1. CsBaI3 in Cmcm, (011) surface: r2SCAN+rVV10 surface energy σ 0.23 J m⁻²
2. GaAlN2 in Pna21, (320) surface: r2SCAN+rVV10 surface energy σ 2.45 J m⁻²